We ran B2GP-PLYP-D3(BJ)//ωB97X-D3(BJ) on the gas-phase dissociative electron attachment e⁻ + SiPh(OMe)3 → Si(OMe)3 + Ph⁻ (remark: not checked against measurements) and found that its thermochemical threshold at 0 K is 3.55 eV.
When one impact of a neutral 5 eV Cl atom on bare (111) face of Cu (launched straight down at a 0 K slab, toward a spot 0.1 Å from the highest Cu atom, on a line 0.10 Å from a top Cu and 1.36 Å from another Cu 2.1 Å below the top, depths counted down from the highest host atom, negative values lying above it) is calculated with r²SCAN molecular dynamics (remark: the total energy wasn't well conserved; one trajectory, not a mean), the E_kin of the projectile at 1.3 fs is 6.68 eV, the E_kin of the projectile at 11.5 fs is 7.61 eV, the E_kin of the projectile at 21.1 fs is 7.82 eV, the E_kin of the projectile at 30.8 fs is 0.89 eV, the E_kin of the projectile at 41.4 fs is 1.17 eV and the E_kin of the projectile at 67.6 fs is 0.92 eV.
We ran DFT-LDA on wurtzite GaN with Ca on 25% of the cation sites and Zr on 25% of the cation sites (stress-free, one quasi-random Ga24Ca12Zr12N48 cell) (remark: not checked against measurements) and found that its longitudinal acoustic velocity along c (open circuit) is 5.92 km/s.
When ZnO (hexagonal, P63mc) with 6.25% Nb occupancy on the Zn site (2.6×10²¹ cm⁻³) (non-SOC calculation, ordered array of neutral impurities, host at its undoped r2SCAN lattice constants) is calculated with TASK on r²SCAN geometries (remark: the same calculation in HSE06 missed its lab check), the theoretical bandgap shift upon doping, measured between the host-like band edges is -0.120 eV.
We ran rev-vdW-DF2 on CH₃N(CH)CH* → CH₃NCH* + CH* on Al/Ir-terminated IrAl(110) and found that its TS C···N distance (bond cleavage) is 1.93 Å, its transition-state imaginary-mode wavenumber with immobile slab atoms, sign dropped is 370 1/cm, its q_ads(TS), net Bader charge is -0.69 e and its ΔZPE‡ (forward) is -0.10 eV.
When a freestanding (210)-oriented antipolar Pbca HfO₂ thin film with a thickness of 7 cation layers (orientation given in the axes of a 10.0 × 5.2 × 5.0 Å cell, both faces clean) is calculated with r²SCAN+rVV10 (remark: not checked against measurements; the k-mesh can miss a band edge), the EEA from the bulk CB edge on the high-vacuum-level side of the film is 1.58 eV and the EA (bulk band edge, lower-vacuum-level surface) is 1.47 eV.
We ran HSE06 ΔSCF on r²SCAN+rVV10 geometries on an O atom (in ClMoO2; bonded to Mo, and to Ga of the surface; one of 2 alike) of the adsorbed product of the step MoO2Cl2 → MoO2Cl* + Cl* on clean GaAs(110) (surface coverage 0.74 nm⁻²) (remark: not checked against measurements; the product may have lower forms; less sure, as electrons probably drifted into a level that the hole pulls down) and found that its O 1s XPS chemical shift referenced to the O atom bonded to Mo in the free MoO₂Cl₂ molecule is -2.31 eV.
When aqueous-phase Ge–H bond breaking by F⁻ attack on a GeH(GeH₃)(OH)–H cluster representing germanium (1 M etchant, 3 more waters treated explicitly, associative channel, distinct from the lowest-lying path found) is calculated with ωB97M-V/C-PCM//B3LYP-D4 (remark: this method missed its lab check; ωB97M-V's barriers for Ge and SiGe are far above those from measured etch rates), the Δ‡G at 25 °C (greatest increase from the reactants or any preceding local minimum) is 141.2 kJ mol⁻¹.
When zinc blende AlN with Zn on 25% of the cation sites and Hf on 25% of the cation sites (stress-free, one quasi-random Al24Zn12Hf12N48 cell) is calculated with DFT-LDA (remark: not checked against measurements), the energy referenced to the wurtzite polymorph is 47.9 meV per formula unit.
When CH₂CC(a) → CHCC(a) + H(a) on the Ir(211) facet is calculated with harmonic transition-state theory on optB88-vdW//rev-vdW-DF2 (remark: the same calculation in rev-vdW-DF2 missed its lab check on barriers), the log10 of the forward rate constant in s⁻¹ at 200 °C is 1.6, the log10 of the forward rate constant in s⁻¹ at 300 °C is 3.7, the log10 of the forward rate constant in s⁻¹ at 400 °C is 5.2 and the log10(k_rev/s⁻¹) at 300 °C, per site at unit coverages is 5.4.
We ran PBEsol on rescaled r²SCAN geometries on the O_Ni–O_Ni pair (both O atoms off-center) in cubic nickel monoaluminide (#221) (CsCl-type lattice, 108-site simulation cell, r(O–O) = 2.52 Å, nominal site separation 4.05 Å, O coordination shells of 4 Al + 1 Ni each, sharing 2 host atoms) (remark: not checked against measurements; may include binding to the vacancy beside O; the interaction reaches far, so further shells and periodic images may matter) and found that its Eb (positive if bound) is 0.415 eV.
We ran r²SCAN with HSE06 band edges + a polaron self-interaction correction on Mg(In) in monoclinic ordered In₀.₁₂₅Al₀.₈₇₅N (#8) (ordered alloy) (remark: this method missed its lab check on levels) and found that its no-phonon line energy for electron trapping by the defect in charge state 0 is 3.52 eV, its lattice relaxation energy for electron capture by the 0 charge state is 0.65 eV, its average vibrational quantum for electron capture by a centre of charge 0 is 74 meV, its S (Huang–Rhys, lower bound) for e⁻ capture at q = 0 is 8.9, its configuration-coordinate crossing-point barrier for electron capture by the 0 charge state is 3.13 eV and its luminescence band width at room temperature for capture of an electron by the defect with charge 0 is 0.55 eV.
When attack by OH⁻(aq) on the SiON model cluster SiF₃-OSi(NH₂)₃ with rupture of the Si–O bond (3 added explicit waters, c(etchant) = 1 mol/L, along the associative path) is calculated with LC-ωPBE-D3(BJ)/SMD//B3LYP-D4 (remark: this method missed its lab check), the Gibbs energy ΔG of the post-reactive complex relative to the reactants at infinite separation (25 °C) is -55.6 kJ mol⁻¹.
When the gas-phase dissociative electron attachment e⁻ + SiMe(vinyl) → SiMe + C2H3⁻ is calculated with CCSD(T)//ωB97X-D3(BJ) (remark: not checked against measurements), the thermochemical threshold at 0 K is 2.97 eV.
We ran r²SCAN+rVV10//rev-vdW-DF2 on CH₂NH(ad) → CH₂N(ad) + H(ad) on β-Mo₂N(001) (Mo/N-terminated) (remark: the same calculation in rev-vdW-DF2 missed its lab check) and found that its intrinsic activation energy of the surface step, from the adsorbed reactant is 1.31 eV and its transition-state energy referenced to the vapor-phase reactant is -1.40 eV.
When the aqueous cleavage of the Si-O bond of Si(OSi(OH)3)2F-OSi(OH)3 (a cluster model of SiO2) by acid hydrolysis with H3O⁺ (3 added explicit waters, c(etchant) = 1 mol/L, along the associative path) is calculated with r²SCAN-D4/SMD//B3LYP-D4 (remark: this method missed its lab check; in ωB97M-V/SMD it lies below a neighboring minimum, so is no barrier from that side; probably too high, as the hydronium must stay beside the bond), the Gibbs free energy of the second transition state (H transfer) relative to the separated reactants at 25 °C is 82.3 kJ mol⁻¹ and the G_rel of the 3rd TS (Si–O bond scission with H transfer, T = 25 °C, zero at isolated reactants) is 80.6 kJ mol⁻¹.
We ran harmonic transition-state theory on r²SCAN+rVV10//rev-vdW-DF2 on the surface reaction Ta(NH₂)Br₃* → TaBr₃* + NH₂* on the N termination of ε-phase TaN(101̄1) (remark: the same calculation in rev-vdW-DF2 missed its lab check on barriers; an earlier saddle may be higher; further bonds break past the saddle) and found that its log10 of the forward rate constant in s⁻¹ at 200 °C is 5.8, its log10 of the forward rate constant in s⁻¹ at 300 °C is 7.1, its log10 of the forward rate constant in s⁻¹ at 400 °C is 8.0 and its log10(k_rev/s⁻¹) at 300 °C, per site at unit coverages is 2.3.
We ran HSE06 on r²SCAN geometries on an In atom (bonded to 5 O; to 4 O without the defect; 3.70 Å from the defect) at an O vacancy holding two H (charge 0; as two H on metals; the missing O was bonded to 4 In; nearest metals In at 2.2 Å, In at 2.2 Å, In at 2.2 Å, In at 2.3 Å and In at 3.7 Å) in amorphous In-Ga-Zn oxide (In:Ga:Zn = 4:1:1) (remark: such values missed their lab check, which had only other elements; a learned potential made the glass; includes a lasting rearrangement of the glass) and found that its ¹¹⁵In NMR quadrupolar coupling parameter C_Q is 230 MHz.
We ran PBEsol on HSE06 geometries on the model's 2 Si atoms bonded to three O and one Si in the Si in a stack of SiO₂/Si(001) under 1.5% biaxial compressive strain (remark: atoms' shifts narrowly missed their lab check; one small model of the interface; the frozen core made Si's shifts 12% too large in test molecules) and found that its ⟨ΔEB⟩ of Si 2p (initial state, zero at the mean line inside the Si) is 1.29 eV, its lowest value of the initial-state Si 2p core-level shift (CLS) with the mean line inside the Si taken as zero is 0.90 eV and its highest initial-state Si 2p XPS chemical shift from the mean peak position inside the silicon is 1.68 eV.
When P(Rh) in cubic rhodium (#225) is calculated with r2SCAN meta-GGA, the point-defect relaxation volume from a 216-site supercell calculation is -1.9 Å^3, the distance from the point-defect atom to the closest rhodium atom is 2.66 Å and the Bader charge of the P defect atom is -0.10 e.
We ran PBEsol + dilute-defect thermodynamics on Al vacancy in RuAl (Pm-3m) (remark: not checked against measurements; it's magnetic in only some functionals) and found that its low-T effective defect formation energy, E_f^eff, for the on-stoichiometry crystal is 3.43 eV.
When dimethylbis(methylcyclopentadienyl)hafnium adsorbed on a full inhibitor layer of acetylacetone (enol) (bound by Hacac + NH2* → C5H7O2* + NH3; 3.4 per nm²) on amorphous Si3N4 with 4.3 NH2 and 4.3 NH per nm² (1.16 nm² cell) is calculated with ωB97M-V//r²SCAN+rVV10 (remark: not checked against measurements; one patch of a glass that a learned potential made; the slab has a lower form), the molecular adsorption energy, E(surface + molecule) − E(surface) − E(molecule) is -0.88 eV.
We ran HSE06 hybrid DFT on Si self-diffusion along the Σ5 (310)[001] symmetric tilt grain boundary in diamond-cubic Si (q = 0 e) (remark: not checked against measurements; a lower path may exist) and found that its migration activation energy of Si monovacancies along [13̄0] is 1.72 eV, its Si SIA migration energy along [001] is 0.63 eV and its Si SIA migration energy along [13̄0] is 0.49 eV.
We ran RPBE//rev-vdW-DF2 on Nb(CH₃NCH₂)(N(CH₃)₂)/NbSi₂(101̄2) (Si-terminated) (remark: the same calculation in rev-vdW-DF2 missed its lab check) and found that its E_f (vs. Nb(s), CH₄(g), NH₃(g), H₂(g)) is 3.80 eV.